| compound | symmetry | case | method | remark | result |
|---|---|---|---|---|---|
| CdSe2Te3Zn4 | R3m | - | PET-OMat-S (machine-learned potential) | - | lowest zone-center optical phonon frequency (negative if imaginary) 19.30 cm^-1 |
| MgV2P2O10 | C2/m | - | HSE06 | doubtful | calculated largest energy gap near the Fermi level 3.691 eV |
| La5PtZn4 intermetallic | P4/mmm | (110) face, 7.8 Å thick | HSE03 | doubtful: it includes the strain energy of another functional's geometry | surface energy σ 0.82 J/m^2 |
| IrZnGa intermetallic | P-62m | neutral Zn vacancy defect (Vac_Zn), 27 atoms/cell | r2SCAN+SOC | - | DOS within ~0.4 eV of E_F 0.382 states/eV per atom |
| Zr5Ag intermetallic | P4/mmm | (101) face, 9.2 Å thick | r2SCAN | - | DOS within ~0.2 eV of E_F 1.094 states/eV per atom |
| HfRh6Ga intermetallic | P4/mmm | neutral O in an interstitial position (O_i), relative to the pure elements, supercell of 32 atoms | r2SCAN+D3(BJ)-ATM | - | formation enthalpy -1.07 eV |
| GeSeTe | P3m1 | 2D form, 1 monolayer | r2SCAN+D3(BJ) | doubtful | workfunction 5.32 eV |
| Mg2Zn4S5Se | Cm | In substituting for Zn (site 2 of 4), 1 in 12 | LDA | doubtful | total spin magnetic moment of the cell 0.000 μ_B; maximum local spin moment 0.000 μ_B |
| BaMnFeAs2 | I-4m2 | neutral As vacancy, 25-atom cell | PBEsol | doubtful | DOS within ~0.4 eV of E_F 0.755 states/eV per atom; spin polarisation in the vicinity of the Fermi level 2.28 %; total spin magnetic moment of the cell 9.481 μ_B; maximum local spin moment 3.064 μ_B |
| NbAg2 | P6/mmm | - | r2SCAN | - | DOS within ~0.4 eV of E_F 0.377 states/eV per atom |
| AgBr3Cl3Cs2Cu | Fmm2 | - | SevenNet-l3i5 (machine-learned potential) | - | polycrystalline shear wave velocity 1.264 km/s; Debye temperature from elastic constants 132.6 K |
| Cu3PSe4 | Pmn21 | Te substituting for Cu (site 2 of 2), 1 in 12 | MACE-MPA-0 (machine-learned potential) | - | substitution energy 1.57 eV |